- GaAs in F-43m, Ni on Ga's site at the As core of the perfect 60° dislocation, Burgers vector 1/2⟨110⟩, line along ⟨110⟩, glide plane (111), core structure: glide set, with a 5/7 ring and a single period, one defect per 16.0 Å of line: DFT-r2SCAN (remark: an electronic state is unsure) distance between Ni and its closest neighboring atom at the core, charge -1 2.35 Å, Löwdin atomic charge of Ni at the dislocation core (defect charge state -1) 0.75 e, Hirshfeld magnetic moment of Ni at the dislocation core in charge state -1 1.16 μB, core-centre distance of the minimum-energy site, charge -1 2.7 Å, excess Voronoi cell volume in the defect-free core at its preferred segregation site (charge state -1) -1.8 %